We ran DFT-r2SCAN on CdSiP2 chalcopyrite (remark: the highest of several in any direction) and found that its LO phonon at Γ is 502 cm⁻¹. When beta-K2SO4 is calculated with r²SCAN+rVV10, the cohesive energy is 4.43 eV per atom.